Calculations on RbO (space group F-43m) with WC yield a density of states within about 0.2 eV of the Fermi energy of 4.443 states/eV per atom, a mean Fermi velocity ⟨vF⟩ of 0.690 10⁵ m/s and an E − E(P-62m) of 734.8 meV/atom.
Calculations on GeSc2SeTe3 (space group R3m) with rVV10 yield a density of states within about 0.2 eV of the Fermi energy of 0.933 states/eV per atom.
With PW91, we obtain for YP (space group Fm-3m) a density of states within about 0.2 eV of the Fermi energy of 0.109 states/eV per atom.
Calculations on Zr4WC5 (space group R-3m) ([0001] axis strained by +2.4%, remaining dimensions unchanged) with GGA-PBEsol yield a density of states within about 0.2 eV of the Fermi energy of 0.234 states/eV per atom, an energy difference ΔE with respect to the unstrained lattice of 9.904 meV/atom and a uniaxial tensile stress (negative in compression) of 11.08 GPa.